Simulation summary

Formula	Method	Remark	Threshold shift [V]	Added thickness [Å]	Energy per cation from its crystalline oxide [eV]
amorphous SiO2/HfO2 with an oxide layer of 50% B and 50% Te	r²SCAN	a learned potential made the glass	-0.811	2.91	-0.048
amorphous SiO2/HfO2 stack with an oxide layer whose cations are 50% lutetium and 50% molybdenum	r²SCAN	a learned potential made the glass	-0.122	3.49	-0.100
amorphous SiO2/HfO2 stack with an oxide layer whose cations are 50% holmium and 50% indium	r²SCAN	a learned potential made the glass	-0.229	2.45	0.203
amorphous SiO2/HfO2 stack with an oxide layer whose cations are 75% aluminum and 25% lutetium	r²SCAN	a learned potential made the glass	-0.041	2.08	0.330
amorphous SiO2/HfO2 with an oxide layer of Ac	r²SCAN	a learned potential made the glass	-0.705	3.35	-0.646
amorphous SiO2/HfO2 stack with an oxide layer whose cations are 75% zirconium and 25% titanium	r²SCAN	a learned potential made the glass	-0.047	2.60	0.326
amorphous SiO2/HfO2 stack with an oxide layer whose cations are 50% europium and 50% gallium	r²SCAN	a learned potential made the glass	-0.156	2.35	0.017
amorphous SiO2/HfO2 with an oxide layer of 75% Pr and 25% Ta	r²SCAN	a learned potential made the glass	-0.330	2.88	-0.434
amorphous SiO2/HfO2 stack with an oxide layer whose cations are 75% aluminum and 25% gallium	r²SCAN	a learned potential made the glass	0.193	1.98	0.378
amorphous SiO2/HfO2 stack with an oxide layer whose cations are 50% barium and 50% magnesium	r²SCAN	a learned potential made the glass	-0.983	2.30	-0.790
amorphous SiO2/HfO2 stack with an oxide layer whose cations are 75% magnesium and 25% tellurium	r²SCAN	a learned potential made the glass	-0.312	2.01	-0.006
amorphous SiO2/HfO2 with an oxide layer of 75% Sc and 25% W	r²SCAN	a learned potential made the glass	-0.110	2.68	0.209
amorphous SiO2/HfO2 stack with an oxide layer whose cations are 50% gadolinium and 50% magnesium	r²SCAN	a learned potential made the glass	-0.259	2.07	-0.044
amorphous SiO2/HfO2 stack with an oxide layer whose cations are 75% titanium and 25% beryllium	r²SCAN	a learned potential made the glass	-0.066	2.11	0.239
amorphous SiO2/HfO2 with an oxide layer of 50% Al and 50% Tm	r²SCAN	a learned potential made the glass	-0.088	2.24	0.296
amorphous SiO2/HfO2 stack with an oxide layer whose cations are 50% actinium and 50% cerium	r²SCAN	a learned potential made the glass	-0.561	3.16	-0.135